Calculated properties

We ran DFT-HSE06 on Sc4SbTe4 in C2/m (+2% uniaxial strain along [001]) and found that its electronic DOS in a window of about ±0.2 eV centered on the Fermi energy is 0.260 states/eV per atom, its E$_{strain}$ is 2.090 meV per atom and its uniaxial stress (tension positive) is 1.188 GPa.